Calculations on Al(C2H5)2 adsorbed on the Al-terminated Ni2Al3(10-11) surface with rev-vdW-DF2 yield a d_min(Al_ads-Al_surf) of 2.65 Å, a closest C(ads)–Al(surf) contact of 2.26 Å, a r_max(Al–C), adsorbate-internal bonds of 2.16 Å and a C–C bond length in the adsorbate of 1.53 Å. Calculations on a substrate-free layer, 3.11 nm thick, parallel to the (110) plane of CuAl2 [I4/mcm, No. 140] (29 atomic layers, both faces Al-terminated and cut 1.35 Å above the next Al layer, with 4.9 F atoms/nm² adsorbed in an ordered layer on the top face, 300 K, current along [001], by projection on atomic spheres) with DFT (r2SCAN) yield a ballistic conductance projected onto layer 18 from the top (Al), normalised to the total of 1.7 %, a ballistic conductance projected onto layer 19 from the top (Cu), normalised to the total of 8.2 %, a ballistic conductance projected onto layer 20 from the top (Al), normalised to the total of 1.6 %, a ballistic conductance projected onto layer 21 from the top (Al), normalised to the total of 3.3 %, a ballistic conductance projected onto layer 22 from the top (Al), normalised to the total of 1.6 % and a ballistic conductance projected onto layer 23 from the top (Cu), normalised to the total of 8.0 %. With rev-vdW-DF2, we obtain for an ordered monolayer of the silanetriol C18H40O3Si (O-H* + R-Si(OH)3 → O-Si(OH)2R* + H2O, R = octadecyl) on hydroxylated m-ZrO2(-111), 4.5 bridging OH groups per nm² (2.25 molecules per nm², 1 per cell) (remark: not checked against measurements; the silanes aren't cross-linked; protons moved, so the layer isn't quite the equation's product; includes a rearrangement of the surface) an energy of reaction per attached molecule starting from the unfunctionalised substrate and the gas (negative if downhill) of -2.83 eV and an area-normalized reaction energy with respect to the uncoated substrate and the vapor (negative values favorable) of -6.4 eV/nm². Calculations on a Ga atom (neighbours O at 1.84, 1.85 and 1.91 Å; H at 1.64 Å; nearest metal Zn at 2.71 Å; 1.64 Å from the defect) at an O vacancy holding one H (charge +1; as H on metal; the missing O was bonded to 2 In and 1 Ga; nearest metals Ga at 1.9 Å, In at 2.3 Å, In at 2.3 Å, Zn at 3.0 Å and In at 3.7 Å) in amorphous In-Ga-Zn oxide (In:Ga:Zn = 1:2:1) with LAK ΔSCF on r²SCAN geometries (remark: not checked against measurements; a learned potential made the glass; without the cell's charged background, about 0.2 eV higher per unit of positive charge) yield a Ga 2p core-level shift (CLS) from the mean Ga binding energy in the pristine film of 0.18 eV. With DD-RSH-CAM, we obtain for a Nb_Pb center in Pb2ZrTiO6 [R3m, No. 160] (on the 3a site with 9 O neighbours at a mean 2.77 Å) (remark: a lower state may be missing) a q_max (stable charge states) of 3 e. With ωB97X-D3(BJ), we obtain for the encounter complex of ReCl5 and (CH3)2NNH2 in the gas-phase protolysis yielding Re(CH3N(CH3)NH)Cl4 and HCl (triplet) a Re–Cl distance (bond broken in the reaction) of 2.33 Å, a Mayer bond order of the Re–Cl bond broken in the reaction of 0.95, a H–N distance (bond broken in the reaction) of 1.02 Å, a Mayer bond order of the H–N bond broken in the reaction of 0.91, a distance between the Re and N atoms that become bonded in the reaction of 2.11 Å and a Mayer bond order of the Re–N bond formed in the reaction of 1.15. Calculations on the recoil ejection of Ga from the surface of bare In0.5Ga0.5As(110) surface (kick 50° from the outward normal at a random open azimuth to the Ga atom, which has 3 Ga-As bonds to the surface and lies 0.84 Å below the highest atom, 1.46 nm² cell at 0 K, one trajectory after a recoil of 11.49 eV) with r²SCAN molecular dynamics yield a pull-back force on Ga at 117.13 fs of 1.16 eV/Å, a pull-back force on Ga at 137.31 fs of 1.23 eV/Å, a pull-back force on Ga at 164.89 fs of 0.78 eV/Å and a pull-back force on Ga at 193.82 fs of 0.25 eV/Å. With DFT (r2SCAN), we obtain for V_Si near the SiO2/4H-SiC(1-100) interface (3.8 Å into the 4H-SiC from interface 2, at a site bonded to 4 C) (remark: one site in one model; shallow levels aren't counted; the defect moves or rebonds away from this site) a lowest-formation-energy charge state with the Fermi level at the valence band edge of 4H-SiC of 2 e and a stable charge q for a Fermi energy at the 4H-SiC conduction-band edge of -3 e. Calculations on a single Rh atom adsorbed at an A-type, square-microfaceted step of Zn(0001) with RPBE (remark: the same calculation in r2SCAN+rVV10 missed its lab check on barriers; the adatom is metastable, as it's lower once it enters or rearranges the surface; the adatom is partly embedded, or the surface buckles under it) yield a barrier to adatom hopping along the ascending step edge, on the lower terrace side of 0.006 eV. With harmonic transition-state theory on rev-vdW-DF2, we obtain for the Ir(acac)(CO)2* → Ir(CO)2* + acac* step on Ir(111) with 6.2 CH3 per 100 Å² preadsorbed (1.61 nm² cell, acac: acetylacetonate) (remark: this method missed its lab check on clean surfaces' barriers; DFT didn't follow the whole path; may be too fast, as any rise to the separated fragments isn't counted) a log₁₀ of the forward rate constant kf (s⁻¹) at 200 °C of -7.0, a log₁₀ of the forward rate constant kf (s⁻¹) at 300 °C of -3.5, a log₁₀ of the forward rate constant kf (s⁻¹) at 400 °C of -1.0 and a decadic logarithm of the reactive sticking coefficient at 300 °C in the absence of blocking by the layer of -8.8. Calculations on an O atom (neighbours Ga at 1.81 Å (which has 4 O), Ga at 1.95 Å (5 O), In at 2.22 Å (6 O); 2.66 Å from the defect) at an O vacancy (charge 0; the missing O was bonded to 1 In and 3 Ga; nearest metals Ga at 1.6 Å, Ga at 1.7 Å, Ga at 2.3 Å, In at 2.7 Å and Ga at 3.2 Å) in amorphous InGaO_x (In/Ga = 1/2) (1 eV broadening, energy scale calibrated to ZnO's measured peak) with LAK with a full core hole on r²SCAN geometries (remark: such values missed their lab check; a learned potential made the glass) yield a leading-edge position of the O K-edge XAS at σ_abs = 0.25 Mb of 531.84 eV, an O K-edge XAS centroid (528–548 eV) of 538.67 eV, an O K-edge XANES peak energy (peak 1 of 4) of 534.4 eV, an O K-edge XAS peak position (peak 2 of 4) of 536.2 eV, an O K-edge absorption peak energy (3rd of 4 peaks) of 539.0 eV and a position of the 4th of 4 absorption peaks at the O K edge of 543.4 eV. Calculations on the coherent Ir(111)/Ru(0001) interface doped with W (one solute atom per 0.77 nm², matched at 1:1 surface cells, rotated by 0°, Ru strained by 0.5% and 0.5%) with DFT (r2SCAN) (remark: this method missed its lab check; an idealized interface, with no sites tried inside the Ru; the conductor would break within itself first) yield a Rice-Wang change in work of separation per solute atom, solute on the Ru fracture surface (negative if embrittling) of 2.70 eV and a change in ideal work of separation per area, solute remaining on the Ru surface of 0.56 J/m^2. With HSE06 ΔSCF on r²SCAN+rVV10 geometries, we obtain for an N atom (bonded to 2 H and C, and to Si of the surface) of intact adsorbed BuNH2 on amorphous SiO2 with 4.1 F per nm² (coverage 0.69 per nm²) (remark: not checked against measurements; one small patch, and a learned potential made the glass; the surface is metastable, as it has a lower form) a core-level N 1s binding-energy shift (relative to N bonded to 2 H and C in gaseous BuNH2) of 2.59 eV. Calculations on a single Ni adatom at a close-packed step on vicinal Au(100) with r²SCAN+rVV10 yield a distance to the nearest Au atom at the step's foot of 2.51 Å, a qB at the foot of the step of 0.44 e and a magnitude of the Hirshfeld spin moment at the step's foot of 1.06 Bohr magnetons. Calculations on gaseous ZnCl2(OMe2) (name: dichloro(dimethyl ether)zinc) with binary-encounter-Bethe (BEB) theory on G0W0 levels//ωB97X-D3(BJ) (remark: not checked against measurements) yield an electron-impact ionization rate constant (Maxwellian EEDF, Te = 2 eV) of 3.1e-16 m³/s, an electron-impact ionization rate constant (Maxwellian EEDF, Te = 3 eV) of 2.9e-15 m³/s, an electron-impact ionization rate constant (Maxwellian EEDF, Te = 5 eV) of 2e-14 m³/s and an electron-impact ionization rate constant (Maxwellian EEDF, Te = 10 eV) of 1.1e-13 m³/s. With r²SCAN+rVV10, we obtain for a C atom (in a molecule with no bond to the surface; bonded to 3 H and C; one of 2 alike) of intact adsorbed SiMe3(NEt2) on hydroxylated α-Al2O3(0001) (15.3 bridging OH/nm²) (coverage 0.73 per nm²) a C–H bond length of 1.09 Å, a carbon–carbon bond length of 1.53 Å and a vertical distance above the highest heavy atom of the adsorbate-free surface of 4.2 Å. With r²SCAN+rVV10, we obtain for Re_3 on clean ZrN(100) (unreacted with the surface) (remark: this method missed its lab check; the program warned about an electronic state) an E(heaped or upright) − E(flat-lying) of 0.85 eV. Calculations on the ligand transfer F* + SiCl(CH3)3 → Cl* + SiF(CH3)3, which hands Cl to a top Hf atom (originally bonded to 5 F and 1 O) on a-HfO2 surface, F surface density 6.7 nm⁻² (1.19 nm² cell) with r²SCAN+rVV10 (remark: not checked against measurements; one patch of a glass that a learned potential made; the surface is metastable, as it has a lower form) yield a reactant adsorption energy before reaction (negative means binding) of -0.90 eV, an overall reaction energy, separated reactants to separated products of -0.15 eV, a ΔE from separated reactants to adsorbed products, prior to desorption of -0.83 eV and a desorption energy (E_des) of the gas-phase product of 0.68 eV. Calculations on polar orthorhombic (Pca21) ZrO2 with Sr on 3.12% of the cation sites and Nb on 6.25% of the cation sites (stress-free, one quasi-random Zr29Nb2SrO64 cell, lowest unconstrained path found for polarization reversal in 32 formula units) with r²SCAN+rVV10 yield a cell volume per cation at the saddle point of 34.19 Å3 and a calculated Eg (at the transition state) of 3.72 eV. With binary-encounter-Bethe (BEB) theory on G0W0 levels//ωB97X-D3(BJ), we obtain for gaseous EtCOMe (name: 2-butanone) (remark: not checked against measurements) a total EI cross section (70 eV) of 12.2 Å², a total EI cross section (100 eV) of 12.1 Å², a total EI cross section (200 eV) of 9.76 Å², a total EI cross section (500 eV) of 5.80 Å² and a total EI cross section (1000 eV) of 3.53 Å². With B3LYP-D4/C-PCM, we obtain for the second transition state in the aqueous cleavage of the Si-O bond of Si(CH3)2(OH)-OSi(OH)3 (a cluster model of a low-k organosilicate) by HF with HCl (3 further explicit waters, etchant at 1 mol/L, its parts already together, associative path; at this point: Si-O breaks and 2 H transfers) a distance between the central Si and the leaving O of 1.990 Å and an imaginary frequency magnitude of 640 cm-1. With DFT (r2SCAN), we obtain for Bi migration by the vacancy mechanism in Mo2C [Pbcn] (on Mo's site, paired with a vacancy of Mo, axes a < c < b) (remark: not checked against measurements; the host rearranges differently round the pair and the lone vacancy) a solute–vacancy binding energy (positive = attractive) of 2.84 eV. Calculations on a surface In atom (bonded to 5 O, and to N of the adsorbate; 1.2 Å below the adsorbate-free surface's top heavy atom) beside intact adsorbed pyridine on uncovered (111) face of In2O3 in its bixbyite form (coverage 0.56 per nm²) with r²SCAN on r²SCAN+rVV10 geometries yield a Bader charge on In in the ground state of 1.91 e and a final-state Bader charge of In, including the core-hole charge of 2.33 e. With HSE06 on r²SCAN geometries, we obtain for an O atom (bonded to 3 Ga at 1.88 to 1.96 Å) in amorphous InGaO_x (In/Ga = 1/5) (defect-free, quenched sample 4) (remark: such values missed their lab check; a learned potential made the glass) a nuclear quadrupole coupling constant C_Q of ¹⁷O of 6.96 MHz. Calculations on one HF molecule in Si52N56H16 model of Si-rich a-SiN:H with 13% hydrogen content (at one cell's lowest site, centred 2.06 Å from the nearest atom of the undisturbed glass, closest contact H to N 1.54 Å, at rest) with r²SCAN+rVV10 (remark: the glass is a bond-switching model; for the intact gas, which may also react with the glass) yield a maximum guest harmonic frequency in the frozen-host approximation of 2280 cm-1, a guest harm. vib. freq. (2nd highest, glass fixed) of 1130 cm-1, an ω_harm of the guest (3rd highest mode, fixed host) of 990 cm-1, a 4th highest harmonic eigenfrequency of the guest with the glass immobilised of 270 cm-1, a 5th highest harmonic eigenfrequency of the guest with the glass immobilised of 210 cm-1 and a 6th highest harmonic eigenfrequency of the guest with the glass immobilised of 170 cm-1. With DFT (r2SCAN), we obtain for magnesium diffusing by the vacancy mechanism in Pd2Si [P-62m, No. 189] (on Pd's site, paired with a vacancy of Pd, rich limits set by the pure elements or spontaneous vacancies, ignoring other compounds) (remark: this method missed its lab check; the whole cell distorts, so it may depend on the cell's size; diffusion in real samples may be far faster) a Q with thermal equilibrium vacancies (Pd-rich limit) of 2.72 eV and a Q with thermal equilibrium vacancies (Si-rich limit) of 1.68 eV. Calculations on B-site Si at the 30° As-core Shockley partial in BAs [F-43m, No. 216] (Burgers vector 1/6⟨112⟩, line along ⟨110⟩, glide plane (111), core structure: glide set, with its core atoms paired along the line, one defect per 13.5 Å of line) with DFT (r2SCAN) (remark: not checked against measurements; includes the potential of a charged line, which depends on the cell) yield a core-site defect level (+1/-1) above bulk Ev of 0.40 eV. With harmonic transition-state theory on rev-vdW-DF2, we obtain for the reaction Ti(CH3)Cl2* → TiCl2* + CH3* on Si/Ti-terminated C54-TiSi2(131) (axes a < b < c) (remark: this method missed its lab check on barriers) a log₁₀ of the forward rate constant kf (s⁻¹) at 200 °C of 8.6, a log₁₀ of the forward rate constant kf (s⁻¹) at 300 °C of 9.2, a log₁₀ of the forward rate constant kf (s⁻¹) at 400 °C of 9.6 and a log10 of the site-normalized backward rate constant in s⁻¹ at unit coverages, 300 °C of 8.9. With DFT (r2SCAN), we obtain for an O atom (bonded to 3 In and 1 Zn at 2.07 to 2.20 Å) in amorphous In-Zn oxide (In:Zn = 2:1) (defect-free, quenched sample 3) (remark: such values missed their lab check; a learned potential made the glass) a nuclear quadrupole coupling constant C_Q of ¹⁷O of -2.74 MHz and an electric-field-gradient (EFG) asymmetry η of 0.89. Calculations on Si–Si bond scission by HF2⁻ in water for the silicon model cluster Si(SiH3)F2–SiH3 (4 further explicit waters, etchant at 1 mol/L, associative path) with ωB97M-V/C-PCM//B3LYP-D4 (remark: this method missed its lab check) yield a ΔGPC relative to isolated reactants (T = 25 °C) of -137.9 kJ/mol. With transition-state theory on r²SCAN+rVV10, we obtain for the reaction N-W(NtBu)2(NMe2)* + NH3 + NH3 → N-W(NtBu)2(NH2)* + HNMe2 + NH3 (co-reactant's ligand exchange; following N-H* + W(NtBu)2(NMe2)2 → N-W(NtBu)2(NMe2)* + HNMe2; the grafted W is bonded to one NH of the surface) on β-Si3N4(0001) with 6.0 NH2 and 6.0 NH per nm² (1.50 nm² cell) (remark: this method missed its lab check on barriers; a higher saddle may lie on the way) a log10 of the rate constant (s⁻¹) for reaction from the adsorbed state at 100 °C of -12.6, a log10 of the rate constant (s⁻¹) for reaction from the adsorbed state at 200 °C of -7.9, a log10 of the rate constant (s⁻¹) for reaction from the adsorbed state at 300 °C of -4.8 and a log10 of the rate constant (s⁻¹) for reaction from the adsorbed state at 400 °C of -2.7. Calculations on Zn solute in Nb2N [P-31m, No. 162] (rich limits set by the pure elements or spontaneous vacancies, ignoring other compounds) with optB86b-vdW on r²SCAN geometries (remark: not checked against measurements) yield an activation energy for interstitial diffusion at equilibrium under Nb-rich conditions, referenced to the most stable site of 3.57 eV and an activation energy for interstitial diffusion at equilibrium under N-rich conditions, referenced to the most stable site of 5.15 eV.